We ran HSE06 on a neutral La vacancy in LaNb2Al4 (I4/mmm) (28-atom cell, from the pure elements) (remark: doubtful: it includes the strain energy of another functional's geometry) and found that its formation enthalpy is 3.18 eV.
We ran WC on La₄RuIr (Cmmm) and found that its density of electronic states g(E) within roughly 0.2 eV on either side of the Fermi level is 0.669 states/eV per atom.